Computed values

single Cu adatom on Pd(1 ML, pseudomorphic)/W(110) / r2SCAN+rVV10 (remark: the added element's arrangement is assumed) / nearest-neighbor Pd distance at the saddle point of the minimum-barrier hop 2.44 angstrom / height above the topmost atom of the clean surface at the saddle point of the lowest-barrier hop 1.98 angstrom / Bader charge at the saddle point of the lowest-barrier hop 0.04 e / abs(μ_spin) on the adatom (Hirshfeld, easiest-hop saddle) 0.00 μ_B